First-principles data

Calculations on Zn at the coincidence interface of Mo(110) with N-terminated TiN(111) (one solute atom per 0.98 nm², matched at 14:13 surface cells, rotated by 0.8°, TiN strained by 0.2% and -2.7%) with r²SCAN (remark: not checked against measurements; an idealized interface, with no sites tried inside the TiN) yield a segregation energy from a substitutional site in bulk Mo (negative if bound) (most stable site) of -0.30 eV.
Calculations on antimony solute at the Σ9 (221)[1-10] coincidence-site-lattice symmetric tilt boundary in bcc molybdenum (Mo substitutional site, 1.1 Å off the boundary plane, 1 solute/0.89 nm²) with r²SCAN (remark: this method missed its lab check) yield a segregation energy from a substitutional site in bulk Mo (negative if bound) of -0.65 eV.
Calculations on Ni at the Mo(110)/Ru(0001) coincidence interface (areal solute density 1/1.05 nm⁻², commensurate 15:16 surface cells, θ = 24.7°, ε(Ru) = 3%, 0.9%) with GGA-PBEsol (remark: not checked against measurements; an idealized interface, with no sites tried inside the Ru) yield a segregation energy from a substitutional site in bulk Mo (negative if bound) (most stable site) of -0.75 eV.
With r²SCAN, we obtain for Al at the Mo(110)/Ti(0001) coincidence interface (in place of the most compressed Mo, solute density 1 per 1.05 nm², commensurate at 15:14 surface cells, rotated through 0.4°, Ti lattice strained by 1.4% and -0.6%) (remark: not checked against measurements; an idealized interface, with no sites tried inside the Ti; the partner has distorted; a lower, rearranged form isn't counted; may depend strongly on the coverage) a segregation energy from a substitutional site in bulk Mo (negative if bound) of 0.28 eV.
Calculations on Ga at the coincidence interface of Mo(110) with β-Si3N4(0001) (substituting for Mo 1.1 Å from the interface plane, one solute atom per 1.05 nm², matched at 15:2 surface cells, rotated by 19.5°, Si3N4 strained by 3.6% and 1.5%) with r²SCAN (remark: not checked against measurements; an idealized interface, with no sites tried inside the Si3N4) yield a segregation energy from a substitutional site in bulk Mo (negative if bound) of -0.48 eV.